DFT results

Calculations on a neutral O vacancy (2-fold site) in CaGa2As2O7 (R32) (36-atom cell) with r2SCAN meta-GGA yield an average outward relaxation of the first-neighbor shell around the defect of -0.478 Å and a maximum host-atom displacement of 0.478 Å.

Calculations on triclinic Sc2Bi3SbTe9 (P1) with r2SCAN+D3(BJ) yield a unit-cell parameter a of 4.267 Å, a unit-cell parameter b of 10.68 Å and a lattice parameter c of 11.35 Å.